Relaxed structures from a DFT study of a Ge dangling bond (backed by two Ge and one O) near the interface of GeO2 on Ge(001)

They can include metastable forms and reference structures, such as a clean host or a free molecule. Learned potentials proposed many of the starting structures, and made any amorphous part.

A reaction's end (ClGe124H7O64), relaxed in HSE06:
196
Lattice="11.3532 0 0 0 11.3532 0 0.4811 -0.3806 28.5721" pbc="T T T"
O 5.017 4.827 0.139
H 4.329 9.293 0.074
O 5.804 0.559 0.582
O 8.577 8.236 0.822
O 3.159 2.828 0.855
H 11.163 5.431 1.046
Ge 7.21 1.359 1.323
Ge 2.029 7.428 1.298
Ge 9.763 9.472 1.335
Ge 1.964 1.651 1.445
Ge 4.281 4.024 1.53
Ge 10.189 4.361 1.54
Ge 3.856 9.165 1.505
Ge 7.454 7.11 1.668
Ge 0.193 8.388 2.668
Ge 3.042 11.176 2.713
Ge 8.601 11.187 2.663
Ge 0.178 2.744 2.764
Ge 5.913 2.777 2.84
Ge 2.944 5.632 2.756
Ge 5.734 8.349 2.867
Ge 8.741 5.589 3.034
Ge 10.07 1.256 4.094
Ge 4.483 1.248 4.164
Ge 1.553 4.191 4.196
Ge 1.518 9.873 4.155
Ge 7.185 9.854 4.177
Ge 7.258 4.16 4.322
Ge 4.394 6.903 4.284
Ge 10.216 7.038 4.275
Ge 3.02 2.721 5.537
Ge 8.71 2.681 5.602
Ge 2.959 8.419 5.581
Ge 8.676 8.453 5.571
Ge 0.109 11.249 5.595
Ge 5.812 5.538 5.716
Ge 0.205 5.575 5.686
Ge 5.852 11.249 5.661
Ge 1.567 1.328 6.967
Ge 10.109 4.125 7.026
Ge 7.272 7.021 7.01
Ge 4.402 9.815 7.015
Ge 10.064 9.84 7.048
Ge 7.285 1.303 7.058
Ge 4.394 4.096 7.07
Ge 1.608 6.999 7.072
Ge 2.979 -0.097 8.387
Ge 0.183 2.725 8.443
Ge 8.677 5.571 8.394
Ge 0.142 8.4 8.444
Ge 5.841 8.414 8.439
Ge 8.677 -0.103 8.495
Ge 5.847 2.704 8.463
Ge 3.009 5.562 8.481
Ge 4.386 1.294 9.843
Ge 7.276 4.17 9.822
Ge 1.593 9.825 9.814
Ge 10.125 1.314 9.884
Ge 1.579 4.139 9.892
Ge 4.449 6.986 9.877
Ge 10.072 6.963 9.851
Ge 7.235 9.83 9.893
Ge 8.701 2.787 11.246
Ge 0.207 -0.14 11.254
Ge 5.766 -0.116 11.279
Ge 3.019 2.722 11.299
Ge 5.866 5.546 11.267
Ge 11.49 5.559 11.281
Ge 3.016 8.437 11.254
Ge 8.659 8.378 11.276
Ge 7.19 1.395 12.569
Ge 1.592 6.999 12.63
Ge 10.147 9.775 12.64
Ge 1.618 1.256 12.695
Ge 4.462 4.149 12.711
Ge 10.108 4.148 12.747
Ge 7.228 6.97 12.712
Ge 4.376 9.835 12.768
Ge 8.627 -0.08 13.806
Ge 3.017 5.607 14.042
Ge 11.552 2.646 14.083
Ge 8.67 5.602 14.144
Ge 5.764 8.353 14.144
Ge 11.58 8.368 14.122
Ge 5.858 2.732 14.166
Ge 2.994 -0.088 14.256
Ge 9.985 1.211 15.32
Ge 7.321 9.855 15.254
Ge 1.708 4.083 15.402
Ge 7.246 4.216 15.588
Ge 10.13 6.984 15.57
Ge 4.226 7.052 15.635
Ge 4.509 1.283 15.677
Ge 1.53 9.826 15.677
Ge 9.151 8.977 16.571
Ge 8.918 2.866 16.744
Ge 11.354 5.183 16.69
Ge 10.867 10.79 16.707
Ge 6.101 -0.18 16.851
O 10.454 3.695 16.925
Ge 5.581 5.479 16.899
Ge 3.303 3.032 16.987
Ge 2.964 8.564 17.254
O 4.491 4.238 17.541
H 7.019 0.685 17.711
O 8.904 5.64 18.044
O 8.325 8.899 18.145
H 8 5.95 18.221
O 6.336 6.43 18.232
O 10.85 0.178 18.324
O 8.503 2.202 18.335
Ge 4.777 9.793 18.339
O 2.483 2.5 18.465
Cl 0.878 5.366 18.643
O 2.164 7.854 18.698
H 9.31 5.421 18.893
O 4.02 -0.236 19.226
O 10.672 7.816 19.341
O 6.796 3.94 19.614
O 5.473 8.766 19.618
Ge 9.12 8.573 19.66
Ge 8.277 3.016 19.844
Ge 6.314 7.262 19.793
Ge 0.947 8.231 19.893
Ge 10.96 10.959 19.958
O 1.028 9.962 20.059
Ge 2.621 2.925 20.154
O 9.704 3.966 20.187
O 3.894 4.104 20.313
O 7.94 7.542 20.421
O 9.52 10.074 20.463
Ge 5.533 4.405 20.75
Ge 4.023 0.19 20.902
O 1.231 3.626 20.909
O 11.254 0.974 20.963
O 5.641 6.136 20.957
O 2.897 1.484 21.084
O 8.057 1.909 21.162
O 5.633 0.7 21.343
Ge 10.953 3.9 21.42
O 1.23 7.611 21.495
O 3.583 10.168 21.859
Ge 6.598 1.908 22.126
O 10.857 5.488 22.072
O 5.926 3.522 22.203
O 5.714 8.37 22.598
Ge 11.145 1.194 22.695
O 10.539 2.829 22.732
Ge 0.412 6.767 22.79
Ge 4.459 9.467 23.179
O 10.074 -0.011 23.294
O 1.253 1.064 23.64
O 3.43 2.861 23.633
O 10.435 7.571 23.642
O 7.708 6.396 23.735
O 7.004 1.513 23.754
Ge 6.118 7.139 23.798
O 1.696 6.28 23.873
H 3.94 3.566 24.041
O 4.666 6.126 23.982
O 3.261 8.613 24.111
O 5.059 10.801 24.129
Ge 2.106 2.258 24.58
Ge 9.239 6.723 24.625
Ge 3.18 6.93 24.552
Ge 6.571 0.095 24.659
O 7.931 10.357 24.654
Ge 9.528 -0.289 24.933
O 1.026 3.577 24.925
O 10.061 5.263 25.126
O 6.03 8.204 25.19
O 10.469 9.78 25.614
H 9.504 0.968 25.778
O 2.793 1.496 25.991
Ge 11.244 4.317 25.998
O 8.72 7.62 26.044
O 6.401 0.666 26.299
O 3.064 6.696 26.28
Ge 7.085 8.006 26.547
O 1.694 10.199 26.495
O 10.38 3.018 26.8
Ge 11.534 9.453 26.924
O 0.472 7.744 26.965
Ge 2.652 0.163 27.08
O 0.84 5.119 27.237
O 6.397 6.605 27.31
Ge 1.739 6.624 27.444
O 6.881 9.451 27.501
O 4.188 10.788 27.485
Ge 5.925 10.935 27.566
O 8.119 4.344 27.682
Ge 9.363 3.224 28.222
O 1.784 0.682 28.501
Ge 6.952 5.406 28.454
O 10.833 9.92 28.457
O 8.622 1.658 28.552

A reaction's end (ClGe124H7O64), relaxed in HSE06:
196
Lattice="11.3532 0 0 0 11.3532 0 0.4811 -0.3806 28.5721" pbc="T T T"
O 8.106 2.017 0.023
H 4.248 9.396 0.07
O 10.566 10.293 0.06
O 4.993 4.847 0.189
O 5.756 0.559 0.538
O 8.593 8.28 0.83
O 3.138 2.854 0.885
H 11.129 5.437 1.012
Ge 7.143 1.343 1.338
Ge 1.994 7.454 1.278
Ge 9.775 9.49 1.418
Ge 1.956 1.672 1.485
Ge 3.821 9.209 1.509
Ge 4.253 4.048 1.574
Ge 10.163 4.386 1.561
Ge 7.454 7.156 1.663
Ge 0.186 8.395 2.723
Ge 8.57 11.215 2.692
Ge 0.162 2.781 2.784
Ge 2.914 5.674 2.768
Ge 3.024 11.207 2.755
Ge 5.886 2.791 2.864
Ge 5.72 8.394 2.853
Ge 8.728 5.636 3.047
Ge 10.048 1.301 4.11
Ge 4.465 1.281 4.204
Ge 1.533 4.236 4.221
Ge 1.505 9.904 4.186
Ge 7.162 9.886 4.203
Ge 7.244 4.197 4.322
Ge 4.38 6.954 4.28
Ge 10.201 7.063 4.319
Ge 0.096 -0.055 5.61
Ge 8.702 2.739 5.617
Ge 3.009 2.773 5.56
Ge 2.961 8.469 5.598
Ge 8.665 8.5 5.597
Ge 5.844 -0.06 5.694
Ge 0.195 5.616 5.728
Ge 5.802 5.59 5.712
Ge 1.556 1.381 6.985
Ge 7.256 7.07 7.024
Ge 4.388 9.866 7.044
Ge 7.281 1.366 7.072
Ge 4.389 4.16 7.08
Ge 10.088 4.181 7.059
Ge 1.605 7.065 7.09
Ge 10.055 9.9 7.066
Ge 2.974 -0.032 8.413
Ge 8.667 5.646 8.426
Ge 8.677 -0.03 8.509
Ge 0.176 2.785 8.457
Ge 5.854 2.781 8.473
Ge 3.012 5.634 8.492
Ge 0.149 8.48 8.463
Ge 5.836 8.471 8.457
Ge 4.402 1.366 9.847
Ge 10.117 1.395 9.905
Ge 1.575 4.215 9.885
Ge 7.262 4.251 9.857
Ge 10.08 7.049 9.865
Ge 4.444 7.056 9.902
Ge 1.578 9.917 9.857
Ge 7.237 9.898 9.891
Ge 0.191 -0.03 11.301
Ge 5.797 -0.034 11.283
Ge 3.028 2.809 11.275
Ge 8.713 2.884 11.269
Ge 5.855 5.629 11.313
Ge 11.499 5.636 11.282
Ge 3.015 8.517 11.271
Ge 8.675 8.479 11.283
Ge 7.222 1.48 12.584
Ge 1.58 7.081 12.639
Ge 1.629 1.399 12.701
Ge 4.424 4.216 12.733
Ge 7.268 7.061 12.71
Ge 10.115 9.897 12.686
Ge 10.116 4.259 12.774
Ge 4.395 9.929 12.752
Ge 8.66 0.085 13.917
Ge 0.252 2.816 14.129
Ge 5.856 2.795 14.149
Ge 2.989 5.688 14.071
Ge 5.836 8.479 14.104
Ge 11.56 8.468 14.102
Ge 2.997 0.022 14.204
Ge 8.701 5.719 14.181
Ge 7.3 10.005 15.312
Ge 10.132 1.345 15.414
Ge 7.264 4.261 15.545
Ge 4.332 7.126 15.527
Ge 1.656 4.274 15.566
Ge 10.135 7.146 15.619
Ge 1.557 9.922 15.573
Ge 4.508 1.342 15.65
Ge 9.128 9.137 16.62
Ge 8.999 3.019 16.735
Ge 10.973 10.847 16.769
Ge 5.904 -0.226 16.926
Ge 3.361 3.132 16.925
Ge 11.39 5.501 16.948
Ge 5.645 5.553 16.851
Ge 2.824 8.412 17.018
O 10.102 4.285 17.251
O 4.529 4.333 17.537
O 1.568 7.319 17.649
H 6.737 0.599 17.911
O 6.409 6.447 18.183
O 8.263 9.125 18.182
O 8.599 2.195 18.268
Ge 4.527 9.647 18.348
O 11.242 0.05 18.438
O 2.567 2.555 18.428
O 10.477 7.719 18.716
O 0.434 5.527 18.76
H 11.039 5.077 19.196
O 3.864 11.031 19.251
Ge 0.811 7.431 19.38
O 6.958 3.958 19.539
O 1.265 9.18 19.542
Ge 9.193 8.534 19.554
O 5.476 8.767 19.577
Ge 6.395 7.302 19.705
Ge 8.424 2.988 19.787
Ge 11.473 10.428 19.88
Ge 2.675 2.897 20.105
O 9.879 3.872 20.213
H 3.529 5.158 20.18
Cl 2.905 6.879 20.238
O 3.958 4.234 20.27
O 7.99 7.577 20.377
O 9.905 9.853 20.451
Ge 5.748 4.439 20.689
O 1.283 3.628 20.784
Ge 4.11 0.149 20.89
O 5.782 6.142 20.919
O 0.807 0.167 21.054
O 3.293 1.673 21.122
O 8.123 1.899 21.101
O 11.452 7.201 21.065
O 5.78 0.527 21.256
Ge 11.042 3.591 21.511
O 3.559 10.247 21.932
Ge 6.65 1.819 22.025
O 5.887 3.404 22.054
O 10.698 2.147 22.382
Ge 11.627 0.684 22.623
O 10.894 4.909 22.589
O 5.658 8.366 22.592
Ge 11.49 6.554 22.654
Ge 4.457 9.498 23.216
O 10.62 10.837 23.345
O 1.642 6.431 23.545
O 10.249 7.352 23.623
O 1.629 1.019 23.654
O 7.002 1.547 23.686
O 3.421 3.133 23.77
O 7.542 6.256 23.757
Ge 6.012 7.108 23.78
O 4.532 6.135 23.895
O 5.125 10.818 24.135
H 3.868 3.862 24.211
O 3.238 8.681 24.151
Ge 3.043 6.971 24.422
O 8.036 10.402 24.396
Ge 6.664 0.1 24.596
Ge 2.152 2.346 24.651
Ge 9.075 6.565 24.65
Ge 9.646 -0.331 24.791
O 0.835 3.467 24.879
O 5.963 8.177 25.173
H 9.619 1.099 25.297
O 9.825 5.112 25.253
Ge 11.134 4.248 26.015
O 8.621 7.554 26.022
O 10.188 9.883 25.977
O 2.802 1.668 26.118
O 2.913 6.606 26.126
O 6.554 0.615 26.258
O 1.576 10.388 26.401
Ge 7.004 7.964 26.539
O 10.36 2.941 26.886
O 0.483 7.832 26.889
Ge 11.525 9.536 26.997
Ge 2.648 0.229 27.073
O 0.732 5.145 27.184
O 6.317 6.575 27.321
O 4.196 10.809 27.331
Ge 1.667 6.634 27.377
O 6.828 9.416 27.481
Ge 5.93 10.934 27.508
O 8.077 4.318 27.726
Ge 9.32 3.202 28.277
O 1.824 0.641 28.549
Ge 6.928 5.414 28.479

A reaction's end (ClGe124H5O63), relaxed in HSE06:
193
Lattice="11.3532 0 0 0 11.3532 0 0.4811 -0.3806 28.5721" pbc="T T T"
O 5.011 4.827 0.144
H 4.328 9.288 0.072
O 5.806 0.544 0.572
O 8.575 8.233 0.82
O 3.152 2.825 0.855
H 11.156 5.429 1.047
Ge 7.206 1.349 1.318
Ge 2.029 7.42 1.294
Ge 9.763 9.467 1.335
Ge 1.96 1.645 1.445
Ge 4.275 4.019 1.531
Ge 10.184 4.357 1.538
Ge 3.853 9.16 1.503
Ge 7.451 7.106 1.664
Ge 0.191 8.38 2.665
Ge 3.037 11.171 2.712
Ge 8.598 11.181 2.662
Ge 0.172 2.74 2.76
Ge 5.907 2.769 2.835
Ge 2.938 5.627 2.758
Ge 5.729 8.344 2.864
Ge 8.735 5.585 3.032
Ge 10.062 1.256 4.093
Ge 4.476 1.246 4.162
Ge 1.542 4.189 4.196
Ge 1.511 9.869 4.152
Ge 7.178 9.852 4.175
Ge 7.248 4.157 4.316
Ge 4.388 6.902 4.283
Ge 10.209 7.036 4.273
Ge 3.011 2.719 5.534
Ge 8.699 2.682 5.6
Ge 2.951 8.418 5.578
Ge 8.668 8.452 5.569
Ge 0.101 11.247 5.591
Ge 5.803 5.536 5.712
Ge 0.193 5.574 5.687
Ge 5.843 11.247 5.66
Ge 1.556 1.328 6.965
Ge 10.088 4.133 7.027
Ge 7.26 7.022 7.006
Ge 4.39 9.816 7.014
Ge 10.054 9.842 7.044
Ge 7.275 1.304 7.055
Ge 4.382 4.096 7.067
Ge 1.597 7 7.069
Ge 2.967 -0.096 8.387
Ge 0.165 2.729 8.432
Ge 8.658 5.58 8.403
Ge 5.828 8.413 8.436
Ge 11.484 8.403 8.44
Ge 8.664 -0.104 8.492
Ge 5.836 2.707 8.458
Ge 2.998 5.563 8.479
Ge 4.378 1.296 9.838
Ge 7.247 4.18 9.828
Ge 1.579 9.826 9.814
Ge 10.108 1.324 9.876
Ge 1.556 4.144 9.88
Ge 4.436 6.989 9.878
Ge 10.057 6.979 9.854
Ge 7.223 9.827 9.889
Ge 11.541 -0.131 11.244
Ge 8.68 2.796 11.237
Ge 5.757 -0.12 11.273
Ge 2.997 2.726 11.278
Ge 5.836 5.551 11.286
Ge 11.475 5.569 11.273
Ge 3.002 8.437 11.256
Ge 8.646 8.392 11.29
Ge 7.171 1.404 12.557
Ge 1.567 7.007 12.634
Ge 1.615 1.25 12.677
Ge 4.393 4.161 12.713
Ge 10.079 4.17 12.734
Ge 7.221 6.97 12.72
Ge 10.121 9.818 12.653
Ge 4.366 9.837 12.763
Ge 8.621 -0.019 13.842
Ge 11.546 2.664 14.032
Ge 5.794 2.72 14.119
Ge 2.949 5.607 14.083
Ge 5.759 8.36 14.138
Ge 11.573 8.41 14.109
Ge 8.653 5.601 14.168
Ge 2.978 -0.091 14.251
Ge 10.042 1.258 15.346
Ge 7.302 9.885 15.25
Ge 1.625 4.058 15.446
Ge 7.19 4.158 15.532
Ge 4.239 7.037 15.627
Ge 10.136 7.034 15.55
Ge 4.48 1.285 15.665
Ge 1.54 9.821 15.689
Ge 9.139 9.015 16.556
Ge 8.871 2.871 16.739
Ge 11.289 5.224 16.735
Ge 10.884 10.802 16.72
Ge 6.071 -0.169 16.849
Ge 5.602 5.455 16.873
Ge 3.284 3.027 16.995
O 9.909 4.228 17.156
Ge 2.992 8.537 17.243
O 4.467 4.246 17.517
H 6.984 0.707 17.702
O 6.415 6.39 18.146
O 8.347 8.912 18.143
O 10.86 0.18 18.339
O 8.504 2.143 18.31
Ge 4.806 9.755 18.339
O 2.496 2.463 18.477
Cl 0.926 5.294 18.637
O 2.195 7.772 18.657
O 10.703 7.779 19.227
O 4.058 11.074 19.238
O 6.859 3.908 19.581
Ge 9.167 8.533 19.633
O 5.549 8.707 19.563
Ge 6.401 7.193 19.701
Ge 8.336 2.98 19.824
Ge 0.967 8.169 19.832
O 1.082 9.903 19.96
Ge 11.02 10.912 19.955
O 9.796 3.859 20.144
Ge 2.664 2.896 20.167
O 3.955 4.056 20.281
O 8.004 7.485 20.381
O 9.603 10.001 20.476
Ge 5.593 4.376 20.712
Ge 4.062 0.157 20.911
O 1.294 3.617 20.938
O 5.693 6.107 20.887
O 11.346 0.903 20.978
O 2.942 1.456 21.093
O 8.094 1.871 21.144
O 5.673 0.658 21.354
Ge 10.992 3.853 21.41
O 1.198 7.583 21.456
O 3.602 10.139 21.862
Ge 6.64 1.883 22.111
O 10.859 5.437 22.071
O 5.973 3.499 22.174
O 5.722 8.341 22.593
Ge 11.195 1.149 22.703
O 10.586 2.78 22.727
Ge 0.407 6.732 22.764
Ge 4.476 9.441 23.184
O 10.114 -0.053 23.291
O 3.452 2.855 23.64
O 10.437 7.539 23.624
O 1.292 1.035 23.666
O 7.029 1.497 23.747
O 7.711 6.363 23.73
O 1.703 6.265 23.842
Ge 6.124 7.111 23.789
H 3.947 3.581 24.031
O 4.668 6.099 23.971
O 3.273 8.594 24.116
O 5.074 10.78 24.131
Ge 3.182 6.906 24.537
Ge 6.587 0.082 24.649
Ge 2.131 2.252 24.591
Ge 9.242 6.696 24.614
O 7.944 10.34 24.643
Ge 9.542 -0.311 24.924
O 1.044 3.564 24.934
O 10.065 5.239 25.123
O 6.035 8.179 25.18
O 10.463 9.754 25.625
H 9.52 0.952 25.759
O 2.818 1.503 26.009
Ge 11.25 4.299 25.998
O 8.724 7.594 26.034
O 6.415 0.651 26.291
O 3.061 6.661 26.264
Ge 7.092 7.989 26.536
O 1.692 10.207 26.483
O 10.383 3.003 26.802
Ge 11.543 9.446 26.925
O 0.487 7.739 26.968
Ge 2.662 0.156 27.08
O 0.832 5.109 27.241
O 6.397 6.595 27.307
Ge 1.745 6.607 27.437
O 6.886 9.434 27.491
O 4.195 10.772 27.477
Ge 5.933 10.919 27.554
O 8.113 4.329 27.683
Ge 9.362 3.214 28.219
O 1.789 0.664 28.503
Ge 6.95 5.397 28.452
O 10.844 9.912 28.46
O 8.624 1.647 28.552
